r2SCAN meta-GGA run on ZrRhIrPt (space group Pmmm) finished: DOS(E_F) (with SOC) = 0.49 per eV per atom, E_coh (SOC) = 6.49 eV atom⁻¹
r2SCAN meta-GGA run on Y2CoSn2 (space group C2/m) finished: DOS(E_F) (with SOC) = 0.42 per eV per atom
r2SCAN meta-GGA run on Ca2PtIn (space group P4/mmm) finished: DOS(E_F) (with SOC) = 0.46 per eV per atom
r2SCAN meta-GGA run on LaCu2Sn2 (space group C2/m) finished: DOS(E_F) (with SOC) = 0.28 per eV per atom